Calculated properties

Task: estimate the HSE06 on r2SCAN+rVV10 geometries result for a freestanding HfO2 membrane with (010) faces and 6 cation layers, derived from the monoclinic P21/c polymorph (εxx = εyy = +1.5%, clean slab) (remark: not checked against measurements; the k-mesh can miss a band edge).
Answer: electron affinity from the bulk CBM, averaged over both surfaces 3.30 eV

Task: estimate the one-shot HSE06 on r2SCAN+rVV10 orbitals and geometries result for a free-standing (100) film of 6 cation layers cut from antipolar orthorhombic (Pbca) Hf0.5Zr0.5O2 (indexed on a 10.0 × 5.2 × 5.1 Å cell, Hf and Zr in alternate planes, at -1.5% biaxial strain, bare) (remark: not checked against measurements; the k-mesh can miss a band edge).
Answer: electron affinity (E_vac − bulk EC), higher-E_vac face 3.05 eV and bulk-based EA of the surface with the lower E_vac 2.73 eV

Task: estimate the r2SCAN+rVV10 result for a slab model of the orthorhombic Pca21 ZrO2 (101) surface (free-standing, 8 cation layers) (polar direction c, 37 Å² surface cell with 1 H⁺ attached to the negative face and 1 Cl⁻ to the positive face) (remark: not checked against measurements; sensitive to the arrangement of H; the k-mesh can miss a band edge).
Answer: electron affinity from the bulk CBM at the positive polar surface 2.91 eV and electron affinity from the bulk CBM at the negative polar surface 1.77 eV